Calculated properties

Compound & Space group & System & Theory & Remark & Result \\
\hline
SnAl$_{2}$ZnAs$_{4}$ & I$\bar{4}$2m & - & PET-OMAD-S (machine-learned potential) & - & cell volume per atom 24.0 Å^3/atom \\
Zn$_{4}$SSe$_{2}$Te & R3m & - & PET-OMat-S (machine-learned potential) & - & bulk modulus K 53 GPa \\
VRb$_{2}$Cl$_{3}$F & Immm & uniaxial [001] strain of +0.8% & GGA-PBEsol & not the ground state & lowest optical-branch frequency at the BZ center (negative for an imaginary mode) 45.93 cm-1 \\
AlBNAs & R3m & (11$\bar{2}$0) biaxial strain, ε = -1% & GGA-PBEsol & - & cell volume per atom 12.2 Å^3/atom \\
Hf4RhIn & P4/mmm & +2.4% biaxial strain in the (001) plane & GGA-PBEsol & without LO-TO splitting & maximum zone-center phonon frequency (no LO-TO splitting) 172 cm-1 \\
SnZn$_{2}$PtBa & I4mm & - & PET-OMat-S (machine-learned potential) & - & E$_{form}$ -0.50 eV per atom \\
ZnCu$_{4}$Hf & F$\bar{4}$3m & - & HISS+SOC & - & cell volume per atom 13.7 Å^3/atom \\
Al$_{2}$ZnSeTe$_{3}$ & P1 & - & HSE06 & - & cell volume per atom 29.4 Å^3/atom \\
PdCu$_{4}$La & F$\bar{4}$3m & - & HSE06 & - & ν$_{H}$ 0.343; longitudinal sound speed in the polycrystalline material 4.104 km s⁻¹; aggregate shear-wave velocity V$_{S}$ 2.006 km s⁻¹; θ$_{D}$ from the mean sound velocity 267.3 K \\
Cu$_{3}$K$_{3}$As$_{2}$ & R$\bar{3}$m & - & PET-OMAD-S (machine-learned potential) & - & cell volume per atom 23.7 Å^3/atom \\
Al$_{4}$BAs$_{5}$ & R3m & - & DD-PBE0 & - & calculated min. direct gap 0.978 eV \\
KBaSb & P4/nmm & - & rVV10 & without LO-TO splitting & maximum zone-center phonon frequency (no LO-TO splitting) 122 cm-1 \\
RbKCs$_{2}$S$_{2}$ & P$\bar{4}$m2 & - & r²SCAN & - & cell volume per atom 41.3 Å^3/atom \\
Al$_{2}$GaInSb$_{2}$As$_{2}$ & Cm & - & HSE06 & - & calculated bandgap energy 0.98 eV \\
PtPdGe & P6$_{3}$mc & - & HISS & - & calculated bandgap energy 0.00 eV \\
Ni4Mg2In5Sn & P-42m & - & r²SCAN & - & electronic density of states near the Fermi level (within about 0.4 eV) 0.474 states/eV per atom; highest Γ-point phonon frequency of the simulation cell 239.9 cm-1; ΔH$_{mix}$ relative to Ni$_{4}$Mg$_{3}$In$_{5}$ (P$\bar{4}$3m) and Ni$_{4}$In$_{5}$Sn$_{3}$ (P$\bar{4}$3m) -4.222 meV per atom \\